DFT results

Formula & System & Method & net Hirshfeld charge on the reacting N centre at the saddle point [e] & Slab HOMO energy vs. vacuum after reaction (any gas-phase product removed) [eV] & E$_{LUMO}$ of the reacted slab vs. vacuum (any gas-phase product removed) [eV] & Change in outward dipole moment per cell from the pre-reaction to the post-reaction surface (any gaseous product removed) [e Å] \\
\hline
SiO$_2$(101) (α-cristobalite, 4.9 single silanols/nm²) & reaction O-Zr(C5H5)(NMe2)2* + H2O2 → O-Zr(C5H5)(NMe2)(OOH)* + HNMe2 (co-reactant's ligand exchange; following O-H* + ZrCp(NMe2)3 → O-Zr(C5H5)(NMe2)2* + HNMe2; the grafted Zr is bonded to one O of the surface), simulation box cross-sectional area: 1.63 nm2 & r2SCAN+rVV10 & -0.21 & -5.66 & -1.70 & -0.18 \\